{"compound": "bare TiN(100)", "system": "reaction SiH3(nBu) → C4H11Si* + H* (by C-H scission, with the H going to the surface's N; SiH3(nBu) = butylsilane), 1.16 nm² cell", "method": "r²SCAN+rVV10", "Bader charge of the reacting Ti atom at the transition state [e]": 1.84, "Bader charge of the reacting N atom at the transition state [e]": -1.73, "Bader charge of the reacting C atom at the transition state [e]": -1.09, "Bader charge of the reacting H atom at the transition state [e]": 0.31}